Ga2SeS, sheet, two layers, turned 180°, Se over S
functional: DFT (r2SCAN)
computed smallest direct gap: 2.333 eV

trigonal TiMoSe2S2 (space group #156), 4/4 SL
functional: PBE+D3(BJ)
electronic density of states near the Fermi level (within about 0.4 eV): 0.342 states/eV per atom

tetragonal AgPb (space group #123), 1/1 SL
functional: DFT-PBEsol
bulk elastic modulus: 67 GPa

InGaSe2, nanosheet
functional: PBEsol+D3(BJ)
remark: doubtful
ionisation energy: 5.72 eV